Simulation summary

formula, space group, system, method, remark, result, experiment
ordered GaP0.4As0.6, "Imm2, orthorhombic", -, GGA-PBEsol, -, hole mass (harmonic mean over directions) 0.143 m_e; shear modulus (Hill average) 47.15 GPa; Young's modulus (Hill average) 117.1 GPa; Poisson's ratio (Hill average) 0.242; Vickers hardness (empirical estimate) 7.119 GPa, -
ZnCd3Te2Se2, Cmm2, -, r2SCAN+D3(BJ), -, hole mass (harmonic mean over directions) 0.232 m_e; energy of mixing from ZnCd3Te4 and ZnCd3Se4 in the P-43m structure 16.51 meV/atom, -
Co2SbAsSe2, "P2_1, monoclinic", -, GGA-PBEsol, -, hole mass (harmonic mean over directions) 0.419 m_e; shear modulus (Hill average) 90.85 GPa; Young's modulus (Hill average) 221.8 GPa; Poisson's ratio (Hill average) 0.221; longitudinal speed of sound in a polycrystal 5.631 km/s, -
SnSi3Ge2N8, "Pm, monoclinic", -, GGA-PBEsol, doubtful, hole mass (harmonic mean over directions) 2.010 m_e, -
HfZrN2I2, "R3m, rhombohedral", -, r2SCAN+rVV10, -, hole mass (harmonic mean over directions) 0.627 m_e, -
Cd3F2Br3Cl, "Fmm2, orthorhombic", -, GGA-PBEsol, doubtful, hole mass (harmonic mean over directions) 1.692 m_e, -
AuGaO3, "Cc, monoclinic", -, GGA-PBEsol, -, hole mass (harmonic mean over directions) 1.349 m_e, -
MnP2SnS6, "C2, monoclinic", "2D sheet, layer count 2", r2SCAN+rVV10, -, hole mass (harmonic mean over directions) 0.848 m_e; largest spin moment on one atom 4.376 μB, -
PbSbAsO6, P312, -, GGA-PBEsol, -, hole mass (harmonic mean over directions) 0.639 m_e; shear modulus (Hill average) 50.43 GPa; Young's modulus (Hill average) 131.6 GPa; highest zone-centre vibration of the computed cell 671.5 cm⁻¹; energy of mixing from PbSb2O6 and PbAs2O6 in the P-31m structure 13.17 meV/atom; Poisson's ratio (Hill average) 0.304, -
Li3Ga2AlO6, C2/m, -, PBE+D3(BJ), -, hole mass (harmonic mean over directions) 1.565 m_e, -
Zr2TiSnS8, -, 2D sheet, GGA-PBEsol, -, hole mass (harmonic mean over directions) 0.334 m_e, -
ordered Na0.75Li0.25H, "Pm-3m, cubic", -, r2SCAN+D3(BJ)-ATM, -, hole mass (harmonic mean over directions) 1.058 m_e; shear modulus (Hill average) 25.84 GPa; Young's modulus (Hill average) 59.25 GPa; highest zone-centre vibration of the computed cell 970.4 cm⁻¹, -
Li2NbBiO6, R-3, -, r2SCAN meta-GGA, -, hole mass (harmonic mean over directions) 2.210 m_e, -
Ga2TeSe, P63mc, -, PBE+D3(BJ), -, hole mass (harmonic mean over directions) 0.138 m_e, -
gamma-GaSe, R3m, "sheet, 2 layers", PBE+D3(BJ), -, hole mass (harmonic mean over directions) 2.063 m_e, -
Sb8S6TeSe5, "Pm, monoclinic", -, PBE+D3(BJ), -, hole mass (harmonic mean over directions) 0.570 m_e; energy of mixing from Sb4S3Se3 and Sb4S3Te3 in the P21/m structure 1.644 meV/atom, -
alpha-mercuric iodide, "P4_2/nmc, tetragonal", -, DFT-LDA, -, hole mass (harmonic mean over directions) 0.485 m_e, "HgI2 (phase not stated): hole mass 1.03 m_e (single crystal, in the basal plane, 1.2 K, cyclotron resonance)"
HfZrSiO6, "P1, triclinic", -, WC, doubtful, hole mass (harmonic mean over directions) 3.317 m_e, -
CsRbPt3S4, "Fmm2, orthorhombic", -, GGA-PBEsol, -, hole mass (harmonic mean over directions) 1.143 m_e; shear modulus (Hill average) 9.31 GPa; Young's modulus (Hill average) 24.77 GPa; highest zone-centre vibration of the computed cell 390.8 cm⁻¹; energy of mixing from Cs2Pt3S4 and Rb2Pt3S4 in the Fmmm structure 1.588 meV/atom; Poisson's ratio (Hill average) 0.331, -
CsRbAgSbCl6, F-43m, -, DFT-LDA, -, hole mass (harmonic mean over directions) 0.306 m_e; shear modulus (Hill average) 12.77 GPa; Young's modulus (Hill average) 34.42 GPa; highest zone-centre vibration of the computed cell 289.3 cm⁻¹; Poisson's ratio (Hill average) 0.347; longitudinal speed of sound in a polycrystal 3.743 km/s, -
BaPbTi2O6, I4mm, -, GGA-PBEsol, -, hole mass (harmonic mean over directions) 0.853 m_e, -
Li4Ag4S3O, Imm2, -, GGA-PBE, -, hole mass (harmonic mean over directions) 1.259 m_e; highest zone-centre vibration of the computed cell 549.1 cm⁻¹, -
ZrGeSi4N8, Pm, -, GGA-PBE, doubtful, hole mass (harmonic mean over directions) 1.498 m_e, -
In2Al5GaAs8, "Imm2, orthorhombic", -, r2SCAN meta-GGA, -, hole mass (harmonic mean over directions) 0.211 m_e; energy of mixing from InGa3As4 and InAl3As4 in the Amm2 structure 0.799 meV/atom, -
Sc2AlN3, "P2_1/m, monoclinic", -, GGA-PBEsol, -, hole mass (harmonic mean over directions) 0.430 m_e; shear modulus (Hill average) 155.7 GPa; Young's modulus (Hill average) 378.6 GPa; highest zone-centre vibration of the computed cell 704.1 cm⁻¹, -
SnPtS2Se2, "Pm, monoclinic", -, r2SCAN meta-GGA, -, hole mass (harmonic mean over directions) 0.333 m_e, -
Ca2Cd2SbAsI2, Fmm2, -, GGA-PBE, doubtful, hole mass (harmonic mean over directions) 1.757 m_e, -
Sn3GeS4Se4, "P3m1, trigonal", -, vdW-DF-C09, -, hole mass (harmonic mean over directions) 0.710 m_e, -
rhombohedral Bi2Te3, R-3m, -, rev-vdW-DF2, doubtful: the gap is so narrow that the bands may be inverted, hole mass (harmonic mean over directions) 0.083 m_e, hole mass 0.2 m_e (300 K)
Li4SnGe3N4O4, P1, -, GGA-PBEsol, -, hole mass (harmonic mean over directions) 0.878 m_e; energy of mixing from LiSnNO and LiGeNO in the Pca21 structure 5.781 meV/atom, -
Cs4CaPbSn2Br12, I4/mmm, -, AM05, -, hole mass (harmonic mean over directions) 0.174 m_e, -
3R-MoSSe, -, "2D sheet, layer count 3", PBE+D3(BJ), -, hole mass (harmonic mean over directions) 0.951 m_e, -